First-principles data

Within LAK ΔSCF on r2SCAN geometries, a Ti atom (bonded to 5 O at 1.87 to 2.16 Å and 1 N at 2.04 Å; 3.2 Å from the defect's centre; 2.0 Å into the amorphous HfO2 from the electrode's outer plane) at Al on N's site (0.7 Å outside the electrode's outer plane) in a stack of TiN(001)/a-HfO₂/TiN(001) stack with 5.2 extra O atoms per nm² (remark: atoms' shifts narrowly missed their lab check; one small model of the interface; the stack has a lower, rebuilt form; includes a wider rearrangement of the stack; atoms move off their sites; a final state screened by an electron from the metal, up to 1 eV under the poorly screened one) is found to have a ΔBE (Ti 2p, same atom, with defect minus without) of 0.12 eV.